When Na2LiCoH6 (P-3m1) is calculated with LDA (remark: without LO-TO splitting), the top optical phonon is 1863 cm-1.